Computed values

Experiment gives Ag (Fm-3m) a cohesive energy of 284.9 kJ/mol. Experiment gives Ag (cubic, Fm-3m) a density of 10.49 g/cm³.
Q: What does r2SCAN+rVV10 give for Ag (space group Pmmm) (no spin)?
A: The mass density is 9.31 g cm⁻³, the energy of cohesion is 3.06 eV per atom and the density of states at the Fermi energy is 0.244 per eV per atom.

When W2Hf (Fd-3m) is measured, the density is 16.8 g/cm³ (approximate).
Q: What does DFT-PBEsol give for C15 W2Hf?
A: The mass density is 16.90 g cm⁻³, the formation energy with respect to competing phases is -155 meV atom⁻¹ and the density of states at the Fermi energy is 0.41 per eV per atom.

Q: What does DFT-r2SCAN give for ordered PdSb1.75P0.25 (space group R3)?
A: The mass density is 8.14 g cm⁻³, the formation energy with respect to competing phases is 56 meV atom⁻¹, the energy of cohesion is 3.44 eV per atom and the density of states at the Fermi energy is 0.29 per eV per atom.

Task: estimate the DFT-r2SCAN result for Hf2ON2 (space group C2/c).
Answer: mass density 10.66 g cm⁻³ and energy of cohesion 7.43 eV per atom

When RbI (Fm-3m) is measured, the cohesive energy is 515 kJ/mol (heats of formation). When RbI (cubic, Fm-3m) is measured, the density is 3.55 g/cm³ (298 K).
Task: estimate the r2SCAN+rVV10 result for CsCl-type RbI.
Answer: mass density 4.23 g cm⁻³, formation energy with respect to competing phases -281 meV atom⁻¹ and energy of cohesion 2.85 eV per atom

Task: estimate the DFT-r2SCAN result for InAlP2 (space group Pmn21).
Answer: mass density 3.68 g cm⁻³, formation energy with respect to competing phases 21 meV atom⁻¹ and energy of cohesion 3.73 eV per atom

Q: What does DFT-r2SCAN give for Zn2CdO3 (space group Cc)?
A: The mass density is 6.15 g cm⁻³, the formation energy with respect to competing phases is 47 meV atom⁻¹ and the energy of cohesion is 3.55 eV per atom.

Q: What does DFT-r2SCAN give for Zn3TeO6 (space group R-3)?
A: The mass density is 6.22 g cm⁻³, the formation energy with respect to competing phases is 28 meV atom⁻¹ and the energy of cohesion is 3.80 eV per atom.